We ran optB86b-vdW on RhW in Pmma and found that its density of states within about 0.2 eV of the Fermi level is 0.744 states/eV per atom and its mean Fermi velocity is 5.005 10⁵ m/s. We ran TM on AsSc2Se in R-3m and found that its volume is 20.2 Å³/atom.